ordered Ga0.5Al0.5P in P-4m2 (+2.25% shear strain between [100] and [001]) was studied in PBEsol, where its energy relative to the unstrained cell equals 2.011 meV/atom and its shear stress equals 1.412 GPa.

In5N4P in R3m (at 10 GPa) was studied in PBEsol (remark: without LO-TO splitting), where its top optical phonon equals 607 cm-1.

TiIn2ZnO6 in R3 (-3% uniaxial strain along [0001]) was studied in r²SCAN+rVV10, where its theoretical smallest direct gap equals 3.117 eV.

Within r²SCAN+rVV10, Co2KAs2 in I4/mmm is found to have a density of states within about 0.2 eV of the Fermi level of 0.387 states/eV per atom.

Within PBEsol, CdZn3Se4 in R3m (+1.2% biaxial strain in the (11-20) plane) is found to have an energy relative to the unstrained cell of 2.299 meV/atom and a mean in-plane stress, positive in tension of 1.288 GPa.

Within PBEsol, ordered ZnIn0.5Ga1.5O4 in R-3m (remark: without LO-TO splitting) is found to have a top optical phonon of 650 cm-1.

Within HSE06, Ge2Si in I4/mcm is found to have a density of states within about 0.2 eV of the Fermi level of 0.365 states/eV per atom.

Within PBEsol, AlCuBeSe3 in Cm (remark: without LO-TO splitting) is found to have a top optical phonon of 518 cm-1.

Cu4PtTi in F-43m (+3% shear strain between [110] and [001]) was studied in r2SCAN, where its mean distance to the nearest neighbour equals 2.489 Å, its shortest distance from Pt to its first shell of neighbours equals 2.760 Å and its longest distance from Pt to its first shell of neighbours equals 2.979 Å.

Within HSE06, GaCoNi2 in F-43m is found to have a theoretical band gap of 0.0 eV.

Within PBEsol, PdTa in P4/nmm (+1.5% biaxial strain in the (001) plane) is found to have a volume of 16 Å³/atom.

AlMo in P4/mmm was studied in SCAN, where its volume equals 15 Å³/atom.

Within HSE12, MgCdHgZnTe4 in Pm is found to have a theoretical band gap of 1.8 eV.

Within LDA, Ge5Si3C2 in R3m is found to have a volume of 17 Å³/atom.

rhombohedral Al4C3 was studied in HSE06, where its theoretical band gap equals 2.2 eV. As measured, it has a band gap of 2.0 eV (approximate value).

Within PBEsol, ordered Ca2NCl0.5I0.5 in P-6m2 is found to have an elastic constant C13 of 25.77 GPa, an elastic constant C33 of 108.0 GPa, an elastic constant C44 of 30.00 GPa, a Poisson's ratio (Hill average) of 0.236, a longitudinal speed of sound in a polycrystal of 5.549 km/s and a transverse speed of sound in a polycrystal of 3.261 km/s.

Within AM05, ordered In0.6Al0.4As0.2Sb0.8 in R3m (at 2 GPa) is found to have a volume of 30 Å³/atom.

K4SSe in P4/mmm was studied in PET-OMat-S (machine-learned potential), where its energy of formation equals -1.1 eV/atom.

ZnAg2SiSSe3 in Cm was studied in LDA, where its volume equals 22 Å³/atom.

Within PBEsol, PdRb2AsP in P2_1/m (+2.4% biaxial strain in the (001) plane) is found to have a volume of 29 Å³/atom.

Within r2SCAN, A15 Nb3Sb (+1.2% biaxial strain in the (110) plane) is found to have a density of 8.910 g/cm³, a mean distance to the nearest neighbour of 2.722 Å, a shortest distance from Nb to its first shell of neighbours of 2.636 Å, a longest distance from Nb to its first shell of neighbours of 3.277 Å and a strain normal to the (110) plane of -1.018 %. In experiments on unstrained Nb3Sb (β-W, Pm-3n), the density is 8.83 g/cm³.

InGa2B2Sb5 in R3m was studied in r2SCAN, where its volume equals 26 Å³/atom.

Within r2SCAN, BiNa2CsBr6 in R3 (-2.4% biaxial strain in the (0001) plane) is found to have a static permittivity of 8.

Within HSE06, ordered GaAs0.5Sb0.5 in I-42d is found to have a volume of 26 Å³/atom.

InMg2Y3 in P4/mmm (on the lattice of Y3Ag2In) was studied in r²SCAN+SOC, where its density of states within about 0.2 eV of the Fermi level equals 0.910 states/eV per atom.

Within r²SCAN+D3(BJ), GaAlSrTe4 in I222 is found to have a mean electronic relative permittivity of 7.366 and a long-wavelength refractive index (mean over directions) of 2.714.

ordered Mg0.5Zn0.5PbAs2 in I-4 (+1.2% uniaxial strain along [100]) was studied in PBEsol, where its volume equals 28 Å³/atom.

Within HSE06, Hf2ReS3Te3 in P3m1 (remark: doubtful: it includes the strain energy of another functional's geometry) is found to have an energy of formation of -0.8 eV/atom.

Within r2SCAN, In5AsP2SO2 in Pmm2 (remark: doubtful: differences from other cells or methods may come from unequal k-meshes, smearings or other settings) is found to have a highest zone-centre vibration of the computed cell of 516.0 cm⁻¹.

V2NbSiC4 in P3m1 was studied in LDA, where its volume equals 11 Å³/atom.

SrZn2O3 in Cmmm was studied in HSE12s (remark: doubtful), where its hole mass (harmonic mean over directions) equals 0.836 m_e.

ordered Cd0.25Zn0.75Se0.75Te0.25 in Cm was studied in PBEsol, where its volume equals 25 Å³/atom.